Simulation summary

* nitrogen vacancy near the interface of (11̄00)-oriented GaN with Si₃N₄, a-Si₃N₄ side, 2.5 Å from interface 2, site with 3 Si nearest neighbors: HSE06 hybrid DFT (remark: one site in one model; shallow levels aren't counted) stable charge state at the VBM of GaN 3 e, stable charge state at the CBM of GaN 0.00 e
* Si on Ga's site with added H near the interface of Al2O3 on GaN(0001), interface 1 (Al₂O₃ on Ga-polar GaN(0001)), 3.5 Å into the GaN: HISS (remark: one site in one model; shallow levels aren't counted; the passivant doesn't stay bonded at the defect; its depth differs with its charge) stable charge state at the VBM of GaN 2 e, stable charge state at the CBM of GaN 0.00 e